DFT results

compound & space group & functional & total magnetic moment per atom [μB per atom] \\
\hline
CaCoRuO6 & P312 & r2SCAN+U & 0.00 \\
tetragonal Ba$_{8}$Y$_{4}$CuW$_{3}$O$_{24}$ & I4/mmm & r2SCAN & 0.00 \\
tetragonal Sc$_{12}$ZrIn$_{3}$ & P4/mmm & r2SCAN & 0.31 \\
NpSb & P4/mmm & r2SCAN+rVV10 & 2.20 \\
HfCrAs2 & P-3m1 & r2SCAN & 0.00 \\
Eu2BN2Cl & R-3m & r2SCAN & 2.33 \\
monoclinic ScMgHfZr$_{3}$ & P2$_{1}$/m & r2SCAN & 0.00 \\
triclinic NaTl$_{2}$CuF$_{8}$ & P$\bar{1}$ & r2SCAN+U & 0.00 \\
tetragonal EuPt$_{2}$H$_{6}$ & P4/mmm & r2SCAN & 0.00 \\
cubic Fr$_{2}$RbPuCl$_{6}$ & Fm$\bar{3}$m & r2SCAN+U & 0.50 \\
tetragonal Ta$_{2}$FeRh & P4/mmm & r2SCAN & 0.06 \\
orthorhombic UBrF$_{2}$ & Cmcm & r2SCAN+U & 0.75 \\
tetragonal CoNi$_{12}$Ga$_{3}$ & P4/mmm & r2SCAN & 0.46 \\
skutterudite CeRu4Sb12 & - & r2SCAN & 0.00 \\
monoclinic Sr$_{2}$Co$_{2}$P$_{2}$N & C2/m & r2SCAN & 0.00 \\
tetragonal NiRuIr$_{2}$ & P4/mmm & r2SCAN & 0.18 \\